Calculated properties

crystal & symmetry & case & theory & remark & result \\
\hline
the gas-phase abstraction SiCl(CH3)3 + OH → SiCl(CH2)(CH3)2 + H2O & - & - & r²SCAN-D4//ωB97X-D3(BJ) & - & molar reaction enthalpy Δ$_r$H at T = 298 K -70.7 kJ/mol \\
V_Ga near the SiO$_2$/Al$_{0.25}$Ga$_{0.75}$N interface on the polar faces of Al$_{0.25}$Ga$_{0.75}$N & - & 5.8 Å into the Al0.25Ga0.75N from interface 1, the metal face, (0001), of Al0.25Ga0.75N against SiO2, at a site bonded to 4 N & HISS & one site in one model; the defect moves or rebonds away from this site; includes a wider rearrangement of the stack; not converged with the cell's size; an unsure charge correction; a broken-symmetry spin state; the same calculation in HSE06 missed its lab check & effective correlation energy U (negative for negative-U behavior), charge state +2 -1.25 eV \\
CoCl2(10-14) with one added CoCl2 unit & - & ligand transfer Cl* + H(Me2amd) → Me2amd* + HCl (Me2amd = N,N'-dimethylacetamidinate), which hands Me2amd to the added Co atom (originally bonded to 4 Cl), 1.49 nm² cell & HSE06-D3(BJ)//r²SCAN+rVV10 & r2SCAN+rVV10 missed its lab check on barriers & activation energy from the adsorbed state 1.72 eV; apparent activation barrier relative to the separated reactants -0.49 eV; reverse barrier height referenced to the adsorbed products 0.40 eV; E$_a$,overall (largest rise from any state to a later one, incl. desorption) 1.91 eV \\
Cu2O & Pn-3m & Cl on O's site next to N on O's site, charge 0, atom: Cu with 1 O at 1.88 Å, 1 N at 1.89 Å, 5 Cu at 2.43 to 2.48 Å and 1 Cl at 2.80 Å, part of the defect & HSE06 ΔSCF on r²SCAN geometries & such values missed their lab check, which had only other elements & change in copper 2p binding energy from its perfect-crystal value 0.00 eV \\
F-covered Ru(10$\bar{1}$0) (1.1 F atoms per nm² on the terrace) & - & etch step *RuO + *F → RuOF(g) (the Ru is an adatom, and takes F from the terrace), 0.92 nm² cell & r²SCAN+rVV10 & its electronic state is in doubt; r2SCAN+rVV10's magnetism here may be an artefact; the open-shell product is less sure & ZPVE correction to the reaction energy to the isolated products -0.04 eV \\
CuAu-ordered GaAlAs$_2$ & - & interstitial Pd (Pd$_{i}$), an ordered alloy & DFT-HSE06 & - & shortest Pd–Al bond length, q = +1 2.57 angstrom; shortest Pd–As bond length, q = 0 2.57 angstrom \\
In-Ga-Zn oxide (amorphous, 2:1:1 metal atomic ratio) & - & O atom (bonded to 2 In and 2 Ga; 3.24 Å from the defect) at an O vacancy holding one H (charge -1; as H on metal; the missing O was bonded to 1 In, 2 Ga and 1 Zn; nearest metals Ga at 1.6 Å, Ga at 1.6 Å, Zn at 2.1 Å, In at 2.1 Å and In at 3.7 Å) & DFT-r2SCAN & such values missed their lab check; a learned potential made the glass; it may ionize in a larger cell; metals trap two of the electrons, and in HSE06 such forms are almost never as stable as charge +1; the sign means little, as η is near 1 & ¹⁷O quadrupole coupling C_Q (eQV_zz/h) 2.02 MHz; EFG asymmetry parameter η 0.99 \\
ZnInGaO$_4$ & R3m & interstitial Li (Li$_{i}$), ordered model, charge +1, no free-carrier scattering, 1e20 defects/cm³ & PBEsol (partly with r²SCAN force constants) + T-matrix and Boltzmann transport & the same calculation in r2SCAN missed its lab check on dopants that give free carriers; the defect's scattering is probably a little low; the real, disordered material conducts heat much less well & average phonon-defect scattering rate at 0.5 THz due to force-constant changes only 0.016 ns⁻¹; average phonon-defect scattering rate at 1 THz due to force-constant changes only 0.26 ns⁻¹; average phonon-defect scattering rate at 1.5 THz due to force-constant changes only 1.7 ns⁻¹ \\
In-Ga-Zn oxide (amorphous, 4:2:3 metal atomic ratio) & - & Zn atom (bonded to 3 O; to 4 O without the defect; 1.73 Å from the defect) at an O vacancy with one H 2.2 Å away (charge -1; as H on metal; the missing O was bonded to 2 In and 2 Ga; the metals nearest to the vacant site are In at 1.5 Å, Zn at 1.7 Å, In at 2.3 Å, Ga at 2.8 Å and Ga at 3.7 Å) & HSE06 on r²SCAN geometries & such values missed their lab check; a learned potential made the glass; metals trap two of the electrons, and in HSE06 such forms are almost never as stable as charge +1; the sign means little, as η is near 1 & ⁶⁷Zn C_Q 20.8 MHz \\
H_i near the SiO$_2$/Si$_{0.5}$Ge$_{0.5}$(001) interface, Si$_{0.5}$Ge$_{0.5}$ coherently strained to Si & - & 0.4 Å into the amorphous SiO2 from interface 2, bonded to 1 Si at charge +1, bonded to 1 Si at charge -1 & DFT-HSE06 & one site in one model; its rebonding leaves an atom further out short of a bond; this method missed its lab check & ε(0/-1) − E$_{VBM}$, Si$_{0.5}$Ge$_{0.5}$ 0.41 eV; E$_{CBM}$(Si$_{0.5}$Ge$_{0.5}$) − ε(0/-1) 0.33 eV; trap energy E$_T$ − E$_V$ for the 0/-1 transition, with respect to the a-SiO$_2$ valence band 5.06 eV; thermodynamic transition level (0/-1), energy below the conduction band minimum of amorphous SiO$_2$ 2.41 eV \\
thermal ALD of Cu on Cu(111) from Cu(P(CH3)3)Cp, then NH3, then H2 & - & doses: 10 Pa for 2 s then 100 Pa for 10 s then 100 Pa for 10 s, with 5 s purges & a mean-field microkinetic model on optB88-vdW//rev-vdW-DF2 (worse than guessing on published processes) & this model missed its lab check; the precursor already loosens a ligand as it lands; the model has no sink for the precursor's carbon, so any that stays limits growth; self-limited growth & net growth per cycle (GPC) of Cu at 200 °C 2.2 atoms/nm²; net growth per cycle (GPC) of Cu at 300 °C 3.4 atoms/nm²; net growth per cycle (GPC) of Cu at 400 °C 4.3 atoms/nm² \\
CH$_3$CH$_2$I adsorbed on Rh(111) with a precoverage of 3.0 PF$_3$ nm⁻² & - & 1.01 nm² cell & optB88-vdW//rev-vdW-DF2 & the same calculation in rev-vdW-DF2 missed its lab check on clean surfaces & E$_{ad}$ (negative = bound) -1.47 eV; change in adsorbate binding energy from the clean surface (positive = weakened, negative = strengthened) -0.15 eV \\
substitutional Ga on the As site near the interface of HfO$_2$ on GaAs(110) & - & 5.2 Å into the GaAs from interface 1, the upper (110) face of GaAs against HfO2, at a site bonded to 4 Ga & DFT-HSE06 & one site in one model; one charge is only metastable; its depth differs with its charge; this method missed its lab check; includes rebonding & trap energy E$_T$ − E$_v$ in GaAs band-edge reference, vertical transition +2 → +1 0.67 eV; relaxation energy after the vertical transition from charge +2 to +1 0.78 eV; total mass-weighted displacement, +2/+1 11.1 amu^½ Å \\
migration of B atoms through the bulk molybdenum lattice & - & - & RPBE & the same calculation in r2SCAN missed its lab check & interstitial B migration barrier 1.20 eV \\
bare GaN(10-10) & - & surface Ga atom (bonded to 3 N, and to O of the adsorbate; 0.1 Å below the adsorbate-free surface's top heavy atom) beside intact adsorbed hexafluoroacetylacetone (enol), coverage 1.01 per nm² & PBEsol ΔSCF on r²SCAN+rVV10 geometries & its lab check passed, but had no case like this; at best metastable, as a reacted form is lower & gallium 2p3/2 core-electron binding energy shift (ΔCEBE) from the same level in the substrate 0.41 eV \\
bare GaAs(110) slab & - & etch step *Ga + *AsH2 + HBr(g) → *Ga-Br + AsH3(g) (HBr turning AsH2 into AsH3; once the site has reacted with 2 HBr), 1.35 nm² cell & transition-state theory on HSE06-D3(BJ)//r²SCAN+rVV10 & not checked against measurements; the barrier may be largely the molecule's release from another site & log10 of the reaction rate per free site in s⁻¹ from the gas phase at 1 Torr and 600 °C 4.0; log10(k/s⁻¹) for barrier crossing from the adsorbed state at 25 °C 4.9; log10(k/s⁻¹) for barrier crossing from the adsorbed state at 250 °C 8.0; log10(k/s⁻¹) for barrier crossing from the adsorbed state at 600 °C 9.7 \\
Ta(N(CH$_3$)$_2$)4(NH$_2$)* → Ta(N(CH$_3$)$_2$)3(NH$_2$)* + N(CH$_3$)$_2$* on N-terminated ε-TaN(10$\bar{1}$1) & - & - & harmonic transition-state theory on rev-vdW-DF2 & this method missed its lab check on barriers & log₁₀ of the forward rate constant k$_f$ (s⁻¹) at 200 °C 6.7; log₁₀ of the forward rate constant k$_f$ (s⁻¹) at 300 °C 7.7; log₁₀ of the forward rate constant k$_f$ (s⁻¹) at 400 °C 8.5; 300 °C reverse rate constant per site at unit coverages, log10(k/s⁻¹) -12.0 \\
monoclinic HfO$_2$($\bar{1}$11) hydroxylated to 2.3 bridged and 2.3 terminal OH groups/nm² & - & surface O atom (bonded to 3 Hf, and to Ti of the adsorbate; 1.3 Å below the adsorbate-free surface's top heavy atom) beside intact adsorbed Ti(OMe)4, coverage 0.76 per nm² & PBEsol ΔSCF on r²SCAN+rVV10 geometries & its lab check passed, but had no case like this; a bond of the surface opens & O 1s BE (vs. E$_{vac}$ of the adsorbate-free surface, one-point calibration to experiment) 535.80 eV; oxygen 1s core-electron binding energy shift (ΔCEBE) from the same level in the substrate 0.45 eV \\
amorphous In-Zn-O with In:Zn = 5:1 & - & O atom (bonded to 3 In and 1 Zn; 3.87 Å from the defect) at interstitial H (charge -1; as H on metal; nearest metals In at 1.8 Å, Zn at 1.9 Å, In at 2.8 Å, Zn at 2.9 Å and In at 2.9 Å) & LAK on r²SCAN geometries & such values missed their lab check; a learned potential made the glass; usually not the lowest form at this charge & ¹⁷O quadrupole coupling C_Q (eQV_zz/h) 1.53 MHz \\
aqueous cleavage of the Si-Ge bond of Si(OH)2-Ge on an edge of a ten-atom cage cut from silicon and capped with H, as on a (100) face, with Si elsewhere (a cluster model of SiGe) by water & - & 3 further explicit waters, in pure water, associative path & r²SCAN-D4/SMD//B3LYP-D4 & this method missed its lab check; the change with temperature is unreliable; ωB97M-V's barriers for Ge and SiGe are far above those from measured etch rates & decadic logarithm of the Eyring–Polanyi rate per bond in s⁻¹ at 80 °C in neat water 4.6; decadic logarithm of the Eyring–Polanyi rate per bond in s⁻¹ at 160 °C in neat water 4.7 \\
hexagonal La$_2$O$_3$ & - & Cr substitutional on La (Cr$_{La}$), net spin 3 μB at charge 0 and 4 μB at charge -1 & DFT-HSE06 & one vibration describes it poorly; such values missed their lab check & S (q = 0, from the q = -1 geometry) 45; effective mode energy in charge state 0, one-dimensional 0/-1 configuration coordinate 35 meV; S (q = -1, from the q = 0 geometry) 74; effective mode energy in charge state -1, one-dimensional 0/-1 configuration coordinate 24 meV \\
the aqueous cleavage of the Si-Si bond of SiH2(SiH3)-SiH3 (a cluster model of silicon) by F⁻ & - & no further explicit waters, etchant at 1 mol/L, associative path & PBE0-D3(BJ)/SMD//B3LYP-D4 & this method missed its lab check; with so few waters the separated reactants lie too high, so the etchant seems too reactive & Gibbs free energy of the intermediate (adduct) relative to the separated reactants at 25 °C -24.7 kJ/mol; Gibbs free energy change from the separated reactants to the product complex at 25 °C 24.7 kJ/mol \\
In-substitutional Re in freestanding ML InSe & - & - & dielectric-dependent range-separated hybrid r²SCAN & the defect holds the carrier little better than the perfect sheet does; such values missed their lab check & trap level E$_t$ − E$_v$ (+/2+) 0.22 eV; trap depth E$_c$ − E$_t$ (+/2+) 2.96 eV; ε(+2/+1) − E$_{vac}$ -6.72 eV \\
amorphous Ga-Zn-O with Ga:Zn = 1:1 & - & Ga atom (bonded to 4 O; 3.82 Å from the defect) at an O vacancy (charge 0; the missing O was bonded to 1 Ga and 3 Zn; nearest metals Zn at 1.6 Å, Zn at 1.6 Å, Zn at 1.9 Å, Ga at 2.2 Å and Ga at 3.2 Å) & DFT-r2SCAN & such values missed their lab check; a learned potential made the glass & ⁷¹Ga C_Q 14.6 MHz; EFG asymmetry parameter η 0.33 \\
gaseous SnBr2 & - & name: tin dibromide & binary-encounter-Bethe (BEB) theory on G0W0 levels//ωB97X-D3(BJ) & not checked against measurements & total ionisation cross section σ$_{ion}$ for 70 eV electrons 13.1 Å²; total ionisation cross section σ$_{ion}$ for 100 eV electrons 12.0 Å²; total ionisation cross section σ$_{ion}$ for 200 eV electrons 8.67 Å²; total ionisation cross section σ$_{ion}$ for 500 eV electrons 4.74 Å²; total ionisation cross section σ$_{ion}$ for 1000 eV electrons 2.79 Å² \\
acidic Si–Ge hydrolysis (cluster: SiH(GeH$_3$)(OH)-GeH$_3$, model for: SiGe, etchant: aq. H$_3$O⁺) & - & 3 further explicit waters, etchant at 1 mol/L, direct path with no adduct & ωB97M-V/SMD//B3LYP-D4 & this method missed its lab check; in ωB97M-V/SMD it lies below a neighboring minimum, so is no barrier from that side; probably too high, as the hydronium must stay beside the bond & ΔG(TS2, 2 H transfers) vs. separated reactants at 25 °C 113.0 kJ/mol \\
MgO & Fm-3m & Cd on Mg's site, charge +1, spin 1/2, about D2h symmetry, nucleus: Mg with 6 O at 2.06 to 2.15 Å, 2.15 Å from the atom with the most spin, mean of 4 alike & DD-PBE0 on HSE06 geometries & the isotropic part lacks core polarization & ²⁵Mg Fermi contact term a$_{iso}$ 1.17 MHz; b(²⁵Mg) = (A∥ − a)/2 0.06 MHz \\
amorphous In-Ga oxide (In:Ga = 1:5) & - & Ga atom (neighbours O at 1.91, 1.96, 1.98 and 2.05 Å; H at 1.58 Å; nearest metal Ga at 2.91 Å; 1.58 Å from the defect) at an O vacancy with one H 2.2 Å away (charge -1; as H on metal; the missing O was bonded to 3 Ga; the metals nearest to the vacant site are Ga at 1.5 Å, Ga at 1.6 Å, Ga at 2.2 Å, In at 3.2 Å and Ga at 3.4 Å) & HSE06 on r²SCAN geometries & such values missed their lab check; a learned potential made the glass; metals trap two of the electrons, and in HSE06 such forms are almost never as stable as charge +1 & ⁷¹Ga C_Q -26.9 MHz; EFG asymmetry parameter η 0.52 \\
Ir & Fm-3m & adsorbed atomic C on the (111) surface, unreconstructed, with the B step (close-packed, with a triangular microfacet), on the vicinal (332) surface with terraces 12.5 Å wide, one C per 8.1 Å of step, with C at the step, in an fcc hollow, bonded to 2 Ir of the step's edge and 1 Ir of the terrace & DFT-PBEsol & - & z − z(unrelaxed step edge) 1.10 angstrom; signed horizontal distance from the ideal, unrelaxed step edge (downhill positive) -0.66 angstrom; minimum C-Ir distance 1.92 angstrom \\
amorphous In-Ga oxide (In:Ga = 3:1) & - & In atom (bonded to 7 O at 2.18 to 2.58 Å), defect-free, quenched sample 7 & HSE06 on r²SCAN geometries & such values missed their lab check, which had only other elements; a learned potential made the glass & nuclear quadrupole interaction constant C_Q(¹¹⁵In) 129 MHz \\
bimolecular gas-phase exchange RuH$_2$F$_3$ + AlH$_3$ → RuH$_3$F$_2$ + AlH$_2$F & - & - & ωB97X-D3(BJ) & - & length of the newly formed Ru–H bond in the first product 1.57 angstrom; Mayer bond order of the new Ru-H bond in the first product 0.68; first product's Hirshfeld charge on ruthenium 0.59 e; length of the newly formed Al–F bond in the second product 1.66 angstrom; Al-F Mayer BO (bond formed, product 2) 1.08; Hirshfeld charge at the Al center of the second product 0.61 e \\
Mg_5 on clean TiN(100) & - & lowest form found, unreacted with the surface & r²SCAN+rVV10 & this method missed its lab check; a larger cell may hold a lower, longer shape; the flat form may be barely stable, or a saddle & energy gain per atom on clustering of isolated adatoms (positive if clustering is favorable) 0.63 eV; dissociation energy for loss of one atom as an isolated adatom 0.64 eV; energy per metal atom referenced to the bulk phase of the metal 0.36 eV; mean adsorption energy per atom relative to free atoms (positive = exothermic) 1.46 eV; reaction energy for dissociation into adsorbed fragments of 3 and 2 atoms 1.17 eV \\